1. N on O's site in amorphous InGaZnO4 of low density (5.24 g/cm³), at an O site originally bonded to Ga at 1.80 Å, Ga at 1.87 Å, Zn at 1.95 Å: DD-PBE0 (remark: a learned potential made the glass; not checked against measurements, and a related check on crystals missed; one site in one model) transition level below conduction band (+1/-1) 1.54 eV, transition level above valence band (+1/-1) 2.06 eV